With rev-vdW-DF2, we obtain for RbScO2 (No. 194) (at 6 GPa) a frequency of the lowest Γ-point optical mode (negative values denote imaginary frequencies) of 79.41 cm-1.
Calculations on CsLi2BiBr6 (No. 148) (+1% biaxial strain in the (10-10) plane) with r²SCAN+D4 yield a frequency of the lowest Γ-point optical mode (negative values denote imaginary frequencies) of 30.04 cm-1, a mean electronic dielectric constant ε_∞ of 3.037 and an orientationally averaged refractive index in the long-wavelength limit of 1.743.
Calculations on Al3PAs2 (Imm2) with PET-OMat-S (machine-learned potential) yield a frequency of the lowest Γ-point optical mode (negative values denote imaginary frequencies) of 93.61 cm-1, a mean κ_lat (T = 300 K) of 44.36 W/m-K and an orientation-averaged phonon thermal conductivity at 300 K for isotopically pure material of 44.36 W/m-K.
With PET-OMat-S+D3(BJ) (machine-learned potential), we obtain for HgZn4Se2Te3 (R3m) (+2.4% uniaxial strain along [11-20], other dimensions held) a frequency of the lowest Γ-point optical mode (negative values denote imaginary frequencies) of 19.84 cm-1.
With r2SCAN, we obtain for beta-Mg2V2O7 (-3% biaxial strain in the (010) plane) a frequency of the lowest Γ-point optical mode (negative values denote imaginary frequencies) of 77.35 cm-1, a mean electronic dielectric constant ε_∞ of 3.843 and an orientationally averaged refractive index in the long-wavelength limit of 1.960.
Calculations on Li2PtH6 (No. 225) (+2.4% biaxial strain in the (001) plane) with PBEsol yield a frequency of the lowest Γ-point optical mode (negative values denote imaginary frequencies) of 158.4 cm-1, a mean electronic dielectric constant ε_∞ of 4.330, an orientationally averaged refractive index in the long-wavelength limit of 2.081 and an optical birefringence (extraordinary minus ordinary) of 0.001.
Calculations on CsLaIn2Br6 (R3) with PBEsol yield a frequency of the lowest Γ-point optical mode (negative values denote imaginary frequencies) of 28.19 cm-1.
Calculations on KLuSe2 (No. 164) (-1% biaxial strain in the (10-10) plane) with r2SCAN yield a frequency of the lowest Γ-point optical mode (negative values denote imaginary frequencies) of 84.18 cm-1, a mean electronic dielectric constant ε_∞ of 5.004 and an orientationally averaged refractive index in the long-wavelength limit of 2.237.
Calculations on HfCo2Ga (No. 225) with HSE06 (remark: doubtful) yield a frequency of the lowest Γ-point optical mode (negative values denote imaginary frequencies) of 165.5 cm-1.
With PBEsol, we obtain for In2Al2PSbAs2 (Pm) a frequency of the lowest Γ-point optical mode (negative values denote imaginary frequencies) of 52.33 cm-1.
With r2SCAN, we obtain for Cu2In (Cmcm) (+1.5% biaxial strain in the (001) plane) a frequency of the lowest Γ-point optical mode (negative values denote imaginary frequencies) of 68.35 cm-1.
With r2SCAN, we obtain for Sr2Fe3O5 (No. 65) (on the lattice of Sr2Cu3O5) a frequency of the lowest Γ-point optical mode (negative values denote imaginary frequencies) of 48.85 cm-1.
Calculations on Ba2InO3Cl (No. 129) with r2SCAN yield a frequency of the lowest Γ-point optical mode (negative values denote imaginary frequencies) of 40.30 cm-1, a mean electronic dielectric constant ε_∞ of 3.820, an orientationally averaged refractive index in the long-wavelength limit of 1.954 and an optical birefringence (extraordinary minus ordinary) of -0.021.
With r²SCAN+D3(BJ)-ATM, we obtain for CsAuF6 (No. 148) a frequency of the lowest Γ-point optical mode (negative values denote imaginary frequencies) of 68.91 cm-1, a mean electronic dielectric constant ε_∞ of 2.476, an orientationally averaged refractive index in the long-wavelength limit of 1.573 and an optical birefringence (extraordinary minus ordinary) of 0.013.
With r2SCAN, we obtain for CsTl2I3 (P-3m1) a frequency of the lowest Γ-point optical mode (negative values denote imaginary frequencies) of 27.60 cm-1.
Calculations on Al5AsSb4 (R3m) (at 0.5 GPa) with PBEsol yield a frequency of the lowest Γ-point optical mode (negative values denote imaginary frequencies) of 37.02 cm-1, a mean κ_lat (T = 300 K) of 25.71 W/m-K, a lattice thermal conductivity κ_⊥ (normal to c) at 300 K of 27.92 W/m-K and an orientation-averaged phonon thermal conductivity at 300 K for isotopically pure material of 26.09 W/m-K.
Calculations on SrPtBi2 (No. 65) with r2SCAN yield a frequency of the lowest Γ-point optical mode (negative values denote imaginary frequencies) of 57.56 cm-1.
Calculations on Na2BiSbSe4 (P2/m) with MACE-MPA-0 (machine-learned potential) yield a frequency of the lowest Γ-point optical mode (negative values denote imaginary frequencies) of 28.20 cm-1.
With SevenNet-0 (machine-learned potential), we obtain for Sr4ZnIn (No. 123) (-2.4% uniaxial strain along [001]) a frequency of the lowest Γ-point optical mode (negative values denote imaginary frequencies) of 24.60 cm-1.
With PET-MAD-S 1.6 (machine-learned potential), we obtain for Cd2Zr2Zn (No. 139) a frequency of the lowest Γ-point optical mode (negative values denote imaginary frequencies) of 73.29 cm-1.
Calculations on CsKNa2Te2 (No. 99) with PBEsol yield a frequency of the lowest Γ-point optical mode (negative values denote imaginary frequencies) of 50.30 cm-1, a mean electronic dielectric constant ε_∞ of 4.429 and an orientationally averaged refractive index in the long-wavelength limit of 2.105.
Calculations on PbSn (No. 166) with LDA yield a frequency of the lowest Γ-point optical mode (negative values denote imaginary frequencies) of 22.66 cm-1.
With GFN1-xTB (tight binding), we obtain for WSe3 (No. 204) (-3% biaxial strain in the (001) plane, other dimensions held) a frequency of the lowest Γ-point optical mode (negative values denote imaginary frequencies) of 101.4 cm-1.
Calculations on ordered Mg0.75Hg0.25S (No. 215) (+1% biaxial strain in the (110) plane) with r2SCAN yield a frequency of the lowest Γ-point optical mode (negative values denote imaginary frequencies) of 56.63 cm-1, a mean electronic dielectric constant ε_∞ of 4.627 and an orientationally averaged refractive index in the long-wavelength limit of 2.151.